DFT results

## W5N6 (P63/mcm)
OFR2 results
mass density: 14.46 g/cc
density of states at the Fermi level: 0.07 per eV per atom

## AlCuTeSe (I212121)
r2SCAN results
mass density: 5.06 g/cc
energy relative to competing phases: 26 meV atom⁻¹
E_coh per atom: 3.64 eV/atom